DFT results

cubic In<sub>7</sub>AlAs<sub>8</sub> (space group F-43m), temperature: 900, bands: hse06, doping: 19; Boltzmann transport with scattering in proportion to the density of states (r²SCAN's bands fitted to HSE06's, with spin-orbit coupling); Seebeck coefficient α at 900 K for 10¹⁹ cm⁻³ electron doping with relaxation time τ ∝ 1/DOS -43 μV K⁻¹; thermoelectric power for 10¹⁹ holes/cm³ at 900 K in the DOS scattering model 134 μV K⁻¹
tetragonal LiBO<sub>2</sub>, temperature: 900, bands: hse06, doping: 19; Boltzmann transport with scattering in proportion to the density of states (r²SCAN's bands fitted to HSE06's, with spin-orbit coupling); Seebeck coefficient α at 900 K for 10¹⁹ cm⁻³ electron doping with relaxation time τ ∝ 1/DOS -310 μV K⁻¹; thermoelectric power for 10¹⁹ holes/cm³ at 900 K in the DOS scattering model 584 μV K⁻¹
orthorhombic ZnGeAsP (space group I2<sub>1</sub>2<sub>1</sub>2<sub>1</sub>), temperature: 900, bands: hse06, doping: 19; Boltzmann transport with scattering in proportion to the density of states (r²SCAN's bands fitted to HSE06's, with spin-orbit coupling); Seebeck coefficient α at 900 K for 10¹⁹ cm⁻³ electron doping with relaxation time τ ∝ 1/DOS -409 μV K⁻¹; thermoelectric power for 10¹⁹ holes/cm³ at 900 K in the DOS scattering model 348 μV K⁻¹
tetragonal AgZn<sub>2</sub>InSe<sub>4</sub> (space group I-42m), temperature: 900, bands: hse06, doping: 19; Boltzmann transport with scattering in proportion to the density of states (r²SCAN's bands fitted to HSE06's, with spin-orbit coupling); Seebeck coefficient α at 900 K for 10¹⁹ cm⁻³ electron doping with relaxation time τ ∝ 1/DOS -130 μV K⁻¹; thermoelectric power for 10¹⁹ holes/cm³ at 900 K in the DOS scattering model 375 μV K⁻¹